Computed values

We ran r²SCAN on the (100) surface of MgSb2O6 (P42/mnm) (ending in 3 O over MgSb2) and found that its surface energy is 1.47 J/m2.